{"compound": "dissociation of an isolated Ta(O)H molecule into TaO and H⁻ upon capture of a free electron", "method": "PBE0-D3(BJ)//ωB97X-D3(BJ)", "remark": "not checked against measurements; a ground state's spin is unsure", "thermochemical reaction threshold ΔE(0 K) [eV]": 2.08}
{"compound": "gas-phase ion-pair formation e⁻ + SiMe3(OiPr) → SiMe2(OiPr)⁺ + CH3⁻ + e⁻", "method": "r2SCAN-D4//ωB97X-D3(BJ)", "remark": "not checked against measurements", "thermochemical reaction threshold ΔE(0 K) [eV]": 9.69}
{"compound": "dissociative electron ionisation of an isolated CoF₂(OH) molecule into CoF₂⁺, neutral OH and 2 outgoing electrons", "method": "ωB97M-V//ωB97X-D3(BJ)", "remark": "not checked against measurements", "thermochemical reaction threshold ΔE(0 K) [eV]": 13.26}
{"compound": "the gas-phase dissociative electron attachment e⁻ + GeO(OH) → GeO + OH⁻", "method": "ωB97M-V//ωB97X-D3(BJ)", "remark": "not checked against measurements", "thermochemical reaction threshold ΔE(0 K) [eV]": -0.09}
{"compound": "gas-phase dissociative ionization e⁻ + SbCl2(NHMe) → SbCl(NHMe)⁺ + Cl + 2 e⁻", "method": "ωB97M-V//ωB97X-D3(BJ)", "remark": "not checked against measurements", "thermochemical reaction threshold ΔE(0 K) [eV]": 10.55}
{"compound": "gas-phase dissociative ionization e⁻ + Rh(allyl)(CO) → Rh(CO)⁺ + allyl + 2 e⁻", "method": "r2SCAN-D4//ωB97X-D3(BJ)", "remark": "not checked against measurements", "thermochemical reaction threshold ΔE(0 K) [eV]": 10.86}
{"compound": "gas-phase dissociative electron attachment e⁻ + Sn(OH)(acac) → Sn(acac) + OH⁻", "system": "acac: acetylacetonato", "method": "B2GP-PLYP-D3(BJ)//ωB97X-D3(BJ)", "remark": "not checked against measurements", "thermochemical reaction threshold ΔE(0 K) [eV]": 2.32}
{"compound": "gas-phase dissociative ionization e⁻ + ZrF4(NHMe2) → ZrF4 + HNMe2⁺ + 2 e⁻", "method": "ωB97M-V//ωB97X-D3(BJ)", "remark": "not checked against measurements", "thermochemical reaction threshold ΔE(0 K) [eV]": 9.33}
{"compound": "gas-phase ion-pair formation e⁻ + SiH(NEt2)2 → Si(NEt2)2⁺ + H⁻ + e⁻", "method": "PBE0-D3(BJ)//ωB97X-D3(BJ)", "remark": "not checked against measurements", "thermochemical reaction threshold ΔE(0 K) [eV]": 8.32}
{"compound": "gas-phase dissociative ionization e⁻ + Si(OH)(OtBu) → Si(OH)⁺ + OtBu + 2 e⁻", "method": "PBE0-D3(BJ)//ωB97X-D3(BJ)", "remark": "not checked against measurements", "thermochemical reaction threshold ΔE(0 K) [eV]": 11.41}
{"compound": "the gas-phase dissociative electron attachment e⁻ + GeHFCl → GeFCl + H⁻", "method": "CCSD(T)//ωB97X-D3(BJ)", "remark": "not checked against measurements", "thermochemical reaction threshold ΔE(0 K) [eV]": 0.44}
{"compound": "dipolar dissociation (DD) channel e⁻ + RuO₂Br₂ → Br⁻ + [RuO₂Br]⁺ + e⁻ (gas phase)", "method": "CCSD(T)//ωB97X-D3(BJ)", "remark": "not checked against measurements; some of this molecule's thresholds have a large triples correction; a ground state's spin is unsure", "thermochemical reaction threshold ΔE(0 K) [eV]": 8.89}
{"compound": "the gas-phase dissociative ionization e⁻ + NbOCl3 → NbCl3 + O⁺ + 2 e⁻", "method": "B2GP-PLYP-D3(BJ)//ωB97X-D3(BJ)", "remark": "not checked against measurements", "thermochemical reaction threshold ΔE(0 K) [eV]": 21.41}
{"compound": "gas-phase ion-pair formation e⁻ + Rh(hfac)(CO) → Rh(hfac)⁻ + CO⁺ + e⁻", "system": "hfac: hexafluoroacetylacetonato", "method": "PBE0-D3(BJ)//ωB97X-D3(BJ)", "remark": "not checked against measurements", "thermochemical reaction threshold ΔE(0 K) [eV]": 14.48}
{"compound": "dipolar dissociation (DD) channel e⁻ + TaOBr → O⁻ + [TaBr]⁺ + e⁻ (gas phase)", "method": "ωB97M-V//ωB97X-D3(BJ)", "remark": "not checked against measurements; a ground state's spin is unsure", "thermochemical reaction threshold ΔE(0 K) [eV]": 13.77}
{"compound": "the gas-phase dissociative electron attachment e⁻ + Si(GeH3)Cl3 → SiCl3 + GeH3⁻", "method": "r2SCAN-D4//ωB97X-D3(BJ)", "remark": "not checked against measurements", "thermochemical reaction threshold ΔE(0 K) [eV]": 1.37}
{"compound": "the gas-phase dissociative electron attachment e⁻ + AsMe3 → AsMe2⁻ + CH3", "method": "B2GP-PLYP-D3(BJ)//ωB97X-D3(BJ)", "remark": "not checked against measurements", "thermochemical reaction threshold ΔE(0 K) [eV]": 2.07}
{"compound": "gas-phase ion-pair formation e⁻ + Ru(Me-amd)(CO)2 → Ru(CO)2⁺ + Me-amd⁻ + e⁻", "system": "Me-amd: N,N'-dimethylacetamidinato", "method": "B2GP-PLYP-D3(BJ)//ωB97X-D3(BJ)", "remark": "not checked against measurements", "thermochemical reaction threshold ΔE(0 K) [eV]": 10.07}
{"compound": "the gas-phase ion-pair formation e⁻ + TeF → Te⁺ + F⁻ + e⁻", "method": "ωB97M-V//ωB97X-D3(BJ)", "remark": "not checked against measurements", "thermochemical reaction threshold ΔE(0 K) [eV]": 9.16}
{"compound": "gas-phase ion-pair formation e⁻ + Ta(iPr)F4 → Ta(iPr)F3⁺ (rearranged) + F⁻ + e⁻", "method": "PBE0-D3(BJ)//ωB97X-D3(BJ)", "remark": "not checked against measurements", "thermochemical reaction threshold ΔE(0 K) [eV]": 9.35}
{"compound": "reaction SeCl(NCO)(g) + e⁻ → SeCl⁺(g) + NCO⁻(g) + e⁻", "method": "r2SCAN-D4//ωB97X-D3(BJ)", "remark": "not checked against measurements", "thermochemical reaction threshold ΔE(0 K) [eV]": 8.29}
{"compound": "dipolar dissociation (DD) channel e⁻ + HNO → H⁻ + [NO]⁺ + e⁻ (gas phase)", "method": "B2GP-PLYP-D3(BJ)//ωB97X-D3(BJ)", "remark": "not checked against measurements", "thermochemical reaction threshold ΔE(0 K) [eV]": 10.66}
{"compound": "gas-phase electron-impact ion-pair formation e⁻ + (CuF)2 → CuF⁺ + CuF⁻ + e⁻", "method": "ωB97M-V//ωB97X-D3(BJ)", "remark": "not checked against measurements; unsure, as CCSD(T) disagrees; the double hybrid and the other functionals disagree", "thermochemical reaction threshold ΔE(0 K) [eV]": 10.94}
{"compound": "gas-phase dissociative ionization e⁻ + Zr(NEtMe)2 → Zr(NEtMe) + NEtMe⁺ (rearranged) + 2 e⁻", "method": "r2SCAN-D4//ωB97X-D3(BJ)", "remark": "not checked against measurements; a ground state's spin is unsure", "thermochemical reaction threshold ΔE(0 K) [eV]": 9.21}